Calculated properties

Et2S adsorbed on α-cristobalite SiO2(101) with 4.9 single silanols per nm², non-dissociative adsorption, θ = 0.61 nm⁻² / r2SCAN+rVV10 / surface deformation energy 0.15 eV / adsorbate distortion energy 0.02 eV / adsorbate-surface interaction energy E_int at the adsorbed geometry -0.92 eV / E_c^nl contribution to E_ads -0.30 eV